rev-vdW-DF2 predicts that adsorbed cyclopentadiene (C5H6) on W(110) has a d$_{min}$(C–W), adsorbate C to surface W of 2.21 Å, a d$_{min}$(H–W), adsorbate H to surface W of 2.10 Å, a longest carbon-carbon bond length in the adsorbate of 1.52 Å and a length of the C–H bond in the adsorbed state of 1.15 Å.